According to SevenNet-l3i5 (machine-learned potential), Cs6O2ICl (No. 187) (remark: doubtful: the cell and its end members may not have kept one structure) has a ΔH_mix relative to Cs3OI (P63/mmc) and Cs3OCl (P63/mmc) of 3.756 meV/atom.